DFT results

| crystal | symmetry | method | remark | conduction-band effective mass [m0] |
|---|---|---|---|---|
| triclinic Cd2MgZn3Te6 | P1, #1 | r²SCAN | - | 0.12 |
| monoclinic PbSn4Te5 | C2/m, #12 | r²SCAN | doubtful: the gap is so narrow that the bands may be inverted | 0.12 |
| Sr2Cu2MgO2Se2 | I4/mmm | HSE | - | 0.22 |
| tetragonal Sr4SbTe2Cl | I4/mmm, #139 | GGA-PBEsol | doubtful | 0.35 |
| monoclinic Li3ClIBr | Cc, #9 | r2SCAN+SOC | - | 0.42 |
| orthorhombic B4N2PAs | Pmm2, #25 | r²SCAN | doubtful: the gap is so narrow that the bands may be inverted | 0.28 |
| KNa4CuO2Se | P4/mmm | N12 | - | 0.57 |
| trigonal zirconium tungstate | P-3m1, #164 | MS-B86bl | - | 0.80 |
| tetragonal LiCd2GaS4 | I-42m, #121 | HSE03 | - | 0.23 |
| orthorhombic Al5As2Sb3 | Imm2, #44 | GAM | - | 0.08 |
| monoclinic SrTa2S4O2 | C2, #5 | r2SCAN+D3(BJ) | doubtful | 1.40 |
| rhombohedral AgPbP | R3m, #160 | GGA-PBEsol | doubtful: the gap is so narrow that the bands may be inverted | 0.06 |
| rhombohedral NiY2GeO6 | R-3, #148 | GGA-PBEsol | - | 2.93 |
| NaScIn2Cl6 | R3 | GGA-PBEsol | doubtful | 3.02 |
| monoclinic AgCuIn2S2Te2 | C2, #5 | HSE | - | 0.11 |
| monoclinic Zn2PCl2 | C2/m, #12 | r²SCAN | - | 0.40 |